Calculated properties

At the r²SCAN+rVV10 level, a Se vacancy with added 2 H near the interface of amorphous Al2O3 on monolayer WSe2 (at a depth of 1.6 Å in single-layer WSe2 from interface 1) (remark: one site in one model; shallow levels aren't counted; includes a wider rearrangement of the stack) shows a stable charge state with the Fermi level at the VBM of monolayer WSe2 of 2 e and a ground-state defect charge q with ε_F at the monolayer WSe2 conduction-band minimum of -2 e.